DFT results

r2SCAN+rVV10 run on V(110) bonded to C49-structured TiSi2(111) (remark: this method failed its lab check) finished: work of separation = 4.43 J/m², work of adhesion (at most twice the metal's surface energy) = 4.43 J/m², contact angle = 59 degrees